Computed values

1. ordered CdS$_{0.4}$Se$_{0.6}$ (100) (C2), 18.9 Å film: DFT (LDA) (remark: doubtful: it includes the strain energy of another functional's geometry) specific surface energy 0.79 J/m2
2. ordered Zr$_{0.5}$Ti$_{0.5}$O$_{2}$ (100) (P$\bar{4}$2$_{1}$m), 4.7 Å film: DFT-HSE06 (remark: doubtful: it includes the strain energy of another functional's geometry) specific surface energy 0.90 J/m2
3. Hf$_{6}$N$_{5}$ (110) (C2/m), 13.7 Å film: DFT-HSE06 (remark: doubtful: it includes the strain energy of another functional's geometry) specific surface energy 2.36 J/m2
4. Pd$_{4}$NiIn$_{5}$ (110) (P4/mmm), 4.5 Å film: DFT-PBEsol specific surface energy 1.00 J/m2